| Crystal | Case | Method | Remark | Infrared intensity per cell, sum of the two in-plane polarizations [km/mol] |
|---|---|---|---|---|
| α-cristobalite SiO2(101) with 4.9 NH2 per nm² | band of the symmetric C-H stretch of CH3 bonded to Si (3 modes per cell) at the reacting site after the step N-H* + SiMe3(NMe2) → N-SiMe3* + HNMe2, 1.6 nm² cell | DFT (PBEsol) | not checked against measurements; one of several forms of this termination; the product may have lower forms; rough, from few k-points | 16 |
| otherwise H-passivated (110) surface of Si | band of the Si-H stretch of SiH bonded to three Si (one mode per cell) at the reacting site after the step GeH4(g) → GeH3* + H* (at two bonded surface atoms (bare Si and bare Si)), 1.3 nm² cell | DFT (PBEsol) | not checked against measurements; the product may have lower forms; rough, from few k-points | 47 |